formula  space group  system  functional  remark  result
gas-phase dissociative ionization e⁻ + MgCp(SMe) → MgCp⁺ + SMe + 2 e⁻  -  -  ωB97M-V//ωB97X-D3(BJ)  not checked against measurements  reaction threshold energy from thermochemistry at 0 K 9.77 eV
C2H4 adsorbed on the hydrogen-terminated Si0.5Ge0.5(100) surface with a (2×1) dimer reconstruction and a single H on each dimer atom  -  molecular adsorbate, areal density 0.82 nm⁻²  r2SCAN+rVV10  one random arrangement of the alloy; at best metastable, as a reacted form is lower in r2SCAN+rVV10  Bader net charge on the adsorbed molecule or its fragments -0.01 e; vacuum level shift upon adsorption -0.06 eV
amorphous In-Ga-Zn oxide (In:Ga:Zn = 4:1:1)  -  O atom (neighbours Zn at 2.00 Å (which has 4 O), In at 2.12 Å (4 O), In at 2.16 Å (5 O), In at 2.32 Å (5 O); 3.01 Å from the defect) at an O vacancy (charge +1; the missing O was bonded to 3 In and 1 Zn; nearest metals In at 2.2 Å, In at 2.3 Å, Zn at 2.6 Å, In at 2.6 Å and Ga at 3.3 Å)  HSE06 on r2SCAN geometries  a learned potential made the glass; it may ionize in a larger cell; this form is never the stable one in HSE06  s-channel spin population in the atom's projector augmented-wave sphere 0.014 electrons; l = 1 projected spin population in the atom's PAW augmentation sphere 0.050 electrons
bare copper(111)  -  reaction Hf(MeCp)2Me(OMe) → Hf(MeCp)2(OMe)* + Me* (Hf(MeCp)2Me(OMe) = methoxo(methyl)bis(methylcyclopentadienyl)hafnium), slab cell with a surface area of 1.48 nm²  rev-vdW-DF2//r2SCAN+rVV10  not checked against measurements  ΔE_rxn (separated reactants → adsorbed products) -0.64 eV
the product complex of the gas-phase ligand exchange InCl3 + AlI3 → InCl2I + AlClI2  -  singlet  PW6B95-D3(BJ)//ωB97X-D3(BJ)  not checked against measurements  H − H(separated reactants) at 298 K -174.2 kJ mol⁻¹
N2H4 adsorbed on Mo(110) precovered with 8.9 Cl per nm²  -  1.12 nm² cell  rev-vdW-DF2  the layer rearranges into a higher form than its reference, and a lower one may exist  net adsorbate charge (Bader partitioning of the electron density) 0.15 e; Δφ on adsorption -0.16 eV; wavenumber of the stiffest harmonic adsorbate mode 3331 1/cm
CHNH* fragmentation step giving CH* + NH* on an Ru(10-11) slab  -  -  rev-vdW-DF2  -  dTS(C-N), breaking bond 1.72 Å; imaginary frequency of the transition state (magnitude, rigid slab) 536 1/cm; q_Bader(ads) at the TS -0.80 e; change in forward activation energy on including zero-point energy -0.07 eV
a rearranged form of bare β-Ga2O3(010), after adsorbing 2.9 HF per nm²  -  1.37 nm² cell  HSE06//r2SCAN+rVV10  a rebuilt layer, which a real surface needn't reach  valence-band maximum (VBM) of the upper half-slab on the absolute vacuum scale -7.92 eV; conduction band minimum of the slab's upper half relative to vacuum -3.74 eV
near-interface Si dangling bond with one Si–Si and two Si–O back bonds in a stack of SiO2 on Si0.75Ge0.25(110) coherently strained to Si  -  1.4 Å into the amorphous SiO2 from interface 1, total charge 0, reaction: Si-H + H′2 → Si-H′ + HH′  r2SCAN+rVV10 + transition-state theory with a kT/h prefactor  one path at one site in one model; the same calculation in HSE06 missed its lab check  log10 of the ZPE-corrected forward rate constant in s⁻¹ at 125 °C -10.9; log10 of the ZPE-corrected forward rate constant in s⁻¹ at 400 °C -0.9; zero-point-corrected log10 of the reverse reaction rate in s⁻¹ at 125 °C -17.1; zero-point-corrected log10 of the reverse reaction rate in s⁻¹ at 400 °C -4.6
C/ScAl(110), CsCl-type substrate, one adsorbed C atom per cell  -  slab cell with in-plane area A = 128 Å^2  DFT (r2SCAN)  the bare face reconstructs in this cell  average interfacial Al-C bond length (added atoms to substrate) 1.98 Å; average interfacial Sc-C bond length (added atoms to substrate) 2.25 Å
the reaction Co(CO)4* → Co(CO)3* + CO* on Si-terminated CoSi2(111) precovered with 16.1 Si per nm²  -  1.12 nm² cell  r2SCAN+rVV10//rev-vdW-DF2  the same calculation in rev-vdW-DF2 missed its lab check on clean surfaces' barriers; the barrier may be too high, as the path starts above the reactants' lowest state  Ea from the adsorbed reactant 0.76 eV; reverse activation barrier from the separately adsorbed products 0.22 eV; transition-state energy referenced to the vapor-phase reactant -0.95 eV
CF3COOH adsorbed on amorphous SiO2 with 2.1 OSiMe3 and 2.1 OH per nm²  -  coverage 0.69 per nm², intact  r2SCAN+rVV10  one small patch, and a learned potential made the glass; the surface is metastable, as it has a lower form; at best metastable, as a reacted form is lower in r2SCAN+rVV10  Bader net charge on the adsorbed molecule or its fragments -0.03 e; vacuum level shift upon adsorption 0.12 eV
1.85 at.% Sb-substituted Si (Fd-3m, impurity density 9.2×10²⁰ cm⁻³)  -  neutral dopants in a periodic supercell, undoped r2SCAN lattice parameters, without SOC  DFT (r2SCAN)  not checked against measurements  Ω_cell × rms electron–dopant matrix element Mkk′ for k and k′ 1.09 Å⁻¹ apart at 0.14 eV from the band edge 23 eV Å³
SiHN(C(CH3)(NCH(CH3)2))(CH(CH3)2)* dissociation on Si-terminated NiSi2(111) (forming SiN(C(CH3)(NCH(CH3)2))(CH(CH3)2)* + H*)  -  -  RPBE//rev-vdW-DF2  not checked against measurements  ΔEr (each adsorbed species calculated separately) -0.23 eV
HfO4Si  #141  point defect H_i, total magnetization (μB): 0 for q = +1, 1 for q = 0  DD-r2SCAN  one charge is never the lowest (negative U); the carrier changes its orbital on the way; one vibration describes it poorly; from an extrapolated curve; such barriers missed their lab check, and real ones can be far lower  classical electron capture barrier at charge +1 from the configuration coordinate diagram 0.49 eV
amorphous WO3 with 4.1 OH per nm² (a model of tungsten's native oxide)  -  reaction [C4H12NSi]H* + MoO2Cl2 → [C4H12NSi]MoO2Cl* + HCl at a full inhibitor layer of bis(dimethylamino)dimethylsilane (bound by SiMe2(NMe2)2 + 2 H* → SiC4H13N* + C2H7N; 2.0 per nm²), 1.46 nm² cell  HSE06-D3(BJ)//r2SCAN+rVV10  not checked against measurements; a product has no bond to the surface, and might desorb; one patch of a glass that a learned potential made; other bonds change too; the reference layer relaxed to a lower form  ΔE_rxn (separated reactants → adsorbed products) -0.57 eV; reaction energy between isolated reactants and isolated products -0.18 eV
N on O's site in amorphous InGaZnO4 (cooled at 3 K/ps)  -  at an O site originally bonded to Zn at 1.98 Å, In at 2.15 Å, In at 2.17 Å, In at 2.19 Å, Fermi level at the conduction band minimum, against ½N2 and ½O2  HSE06 (relaxed in HSE06)  a learned potential made the glass; not checked against measurements, and a related check on crystals missed; one site in one model  energy of formation for charge state +1 6.18 eV; energy of formation for charge state 0 5.18 eV; energy of formation for charge state -1 4.18 eV
gas-phase dissociative electron attachment e⁻ + GaMe2(NMe3) → GaMe(NMe3) + CH3⁻  -  -  B2GP-PLYP-D3(BJ)//ωB97X-D3(BJ)  not checked against measurements  reaction threshold energy from thermochemistry at 0 K 1.71 eV
monoclinic ZrO2  P21/c  Al on Zr's site, charge -1  DFT (PBEsol)  -  4th shortest Al–O interatomic distance 2.05 Å; Al–O stretching force constant for the 4th nearest O atom -0.8 eV/Å²; 5th shortest Al–O interatomic distance 2.05 Å; Al–O stretching force constant for the 5th nearest O atom -1.0 eV/Å²; 6th shortest Al–O interatomic distance 2.12 Å; Al–O stretching force constant for the 6th nearest O atom -2.4 eV/Å²
the gas-phase dissociative ionization e⁻ + Pd(allyl)(NH2) → Pd(allyl)⁺ + NH2 + 2 e⁻  -  -  ωB97M-V//ωB97X-D3(BJ)  not checked against measurements  reaction threshold energy from thermochemistry at 0 K 9.06 eV
Rh (fcc) sigma-9 (114)[1-10] symmetric tilt boundary containing P  -  solute coverage of one atom per 1.23 nm²  DFT (r2SCAN)  not checked against measurements; the host has moments that may be an artifact; the fracture surfaces are metastable  energy change on moving the solute from a substitutional site in bulk Rh to its most stable site on either fracture surface -2.62 eV
pristine p(2×2)-reconstructed Ge(100) with buckled dimers  -  N atom (in C3H8N; bonded to 2 C, and to Ge of the surface) of the adsorbed product of the step Hf(NEtMe)4 → Hf(NEtMe)3* + NEtMe*, surface coverage 0.78 nm⁻²  r2SCAN ΔSCF on r2SCAN+rVV10 geometries  its lab check passed, but had no case like this; the product may have lower forms  N 1s BE (vs. E_vac of the adsorbate-free surface, one-point calibration to experiment) 402.45 eV
two-atom system of uncharged Na and Ca in free space  -  energies in the center-of-mass system, collision at zero impact parameter, lowest state found  scalar-relativistic MP2  not checked against measurements  distance of closest approach r0 at E = 1 eV 2.565 Å; distance of closest approach r0 at E = 3 eV 2.075 Å; distance of closest approach r0 at E = 10 eV 1.546 Å; distance of closest approach r0 at E = 30 eV 1.215 Å; distance of closest approach r0 at E = 100 eV 0.866 Å; distance of closest approach r0 at E = 300 eV 0.610 Å
monoclinic HfO2  #14  point defect Ru_i, total magnetization (μB): 2 for q = +4, 1 for q = +3  DD-r2SCAN  an unsure charge correction  (3+/4+) level relative to the valence band maximum 1.38 eV; (3+/4+) level's depth below the conduction band minimum 5.20 eV